{"compound": "Hf3Cr2In3", "space_group": "Immm, no. 71", "system": "ferromagnetic order", "method": "optB88-vdW", "remark": "doubtful: it includes the strain energy of another functional's geometry", "formation energy per atom [eV atom⁻¹]": 0.1}
{"compound": "Zn2Pd6B", "space_group": "Fm-3m, no. 225", "method": "mBEEF", "formation energy per atom [eV atom⁻¹]": -0.4}
{"compound": "TaNbNi4", "space_group": "P-3m1, no. 164", "method": "PBEsol", "formation energy per atom [eV atom⁻¹]": -0.2}
{"compound": "Sr2CoZnO2Se2", "space_group": "P3m1", "method": "HSE06", "formation energy per atom [eV atom⁻¹]": -1.9}